Calculated properties

Crystal, System, Method, Remark, Result
bare copper(111), "inhibitor layer of butylphosphonic acid (bound by BuPO3H2 → PC4H10O3* + ½ H2), cell footprint 1.48 nm²", RPBE//r2SCAN+rVV10, r2SCAN+rVV10 missed its lab check on layers' densities and losses, reaction energy per added molecule (from 0 to 0.7 per nm²) 0.37 eV; reaction energy per added molecule (from 0.7 to 1.3 per nm²) 0.20 eV; reaction energy per added molecule (from 1.3 to 2 per nm²) 0.02 eV; reaction energy per added molecule (from 2 to 2.7 per nm²) 0.27 eV; reaction energy per added molecule (from 2.7 to 3.4 per nm²) 0.28 eV; reaction energy per added molecule (from 3.4 to 4 per nm²) 0.58 eV
Cu2O(100) with 5.6 bridging OH/nm² (model of native copper oxide), "inhibitor layer of butanethiol (bound by BuSH + OH* → C4H9S* + H2O), cell footprint 1.43 nm²", rev-vdW-DF2//r2SCAN+rVV10, r2SCAN+rVV10 missed its lab check on layers' densities and losses, reaction energy per added molecule (from 4.2 to 4.9 per nm²) -1.23 eV; reaction energy per added molecule (from 4.9 to 5.6 per nm²) -1.30 eV
bare monoclinic HfO2(-111), "ordered monolayer of the carboxylic acid C5H10O2 (R-COOH → RCOO* + H*, R = butyl, H* on a surface anion)", r2SCAN+rVV10 on rev-vdW-DF2 geometries, "not checked against measurements; a small difference, which magnifies errors", "reaction energy per added molecule (on going from 2.29 to 4.58 per nm², negative if favourable) -1.8 eV"
α-cristobalite SiO2(101) with a surface NH2 density of 4.9 nm⁻², "inhibitor layer of butanethiol (bound by BuSH + NH2* → C4H9S* + NH3), cell footprint 1.63 nm²", HSE06-D3(BJ)//r2SCAN+rVV10, r2SCAN+rVV10 missed its lab check on layers' densities and losses; the slab has a lower form; this layer may not form, reaction energy per added molecule (from 3.7 to 4.3 per nm²) -0.29 eV; reaction energy per added molecule (from 4.3 to 4.9 per nm²) -0.35 eV
pristine anatase TiO2(101), "ordered monolayer of the thiol C12H26S (R-SH → RS* + H*, R = dodecyl, H* on a surface anion)", BEEF-vdW on rev-vdW-DF2 geometries, "not checked against measurements; a small difference, which magnifies errors; at one density or more, protons moved, so the layer isn't quite the equation's product", "reaction energy per added molecule (on going from 2.58 to 3.45 per nm², negative if favourable) -1.0 eV; reaction energy per added molecule (on going from 3.45 to 5.17 per nm², negative if favourable) -0.3 eV"
bare molybdenum(110), "inhibitor layer of FC6H4NH2 (bound by FC6H4NH2 → C6H5NF* + ½ H2), cell footprint 1.54 nm²", RPBE//r2SCAN+rVV10, r2SCAN+rVV10 missed its lab check on layers' densities and losses; the full layer is bonded otherwise than a lone molecule, reaction energy per added molecule (from 2 to 2.6 per nm²) 0.84 eV; reaction energy per added molecule (from 2.6 to 3.3 per nm²) 0.98 eV
(0001) face of bare ruthenium, "ordered monolayer of the amine C4H11N (R-NH2 → RNH2*, R = butyl)", optB88-vdW on rev-vdW-DF2 geometries, "not checked against measurements; a small difference, which magnifies errors", "reaction energy per added molecule (on going from 3.97 to 4.54 per nm², negative if favourable) -0.9 eV; reaction energy per added molecule (on going from 4.54 to 5.29 per nm², negative if favourable) -1.4 eV"
bare TiN(100), "inhibitor layer of thiophene (bound by thiophene → C4H3S* + ½ H2), 1.78 nm² cell", rev-vdW-DF2//r2SCAN+rVV10, r2SCAN+rVV10 missed its lab check on layers' densities and losses; its electronic state is in doubt; this layer may not form, reaction energy per added molecule (from 0 to 0.6 per nm²) -0.27 eV; reaction energy per added molecule (from 0.6 to 1.1 per nm²) -0.30 eV; reaction energy per added molecule (from 1.1 to 1.7 per nm²) -0.30 eV; reaction energy per added molecule (from 1.7 to 2.2 per nm²) -0.26 eV; reaction energy per added molecule (from 2.2 to 2.8 per nm²) -0.36 eV; reaction energy per added molecule (from 2.8 to 3.4 per nm²) -0.33 eV
(110) face of bare tungsten, "ordered monolayer of the alkyne C6H10 (R-C≡CH → RCC* + ½ H2, R = butyl)", optB88-vdW on rev-vdW-DF2 geometries, "not checked against measurements; a small difference, which magnifies errors", "reaction energy per added molecule (on going from 3.54 to 4.04 per nm², negative if favourable) -2.9 eV; reaction energy per added molecule (on going from 4.04 to 4.72 per nm², negative if favourable) -3.8 eV"
"hydroxyl-terminated α-Al2O3(0001) (bridging OH, 15.3 nm⁻²)", "ordered monolayer of the silanetriol C6H8O3Si (O-H* + R-Si(OH)3 → O-Si(OH)2R* + H2O, R = phenyl)", rev-vdW-DF2, "not checked against measurements; the silanes aren't cross-linked; a small difference, which magnifies errors", "reaction energy per added molecule (on going from 3.41 to 5.11 per nm², negative if favourable) 1.9 eV"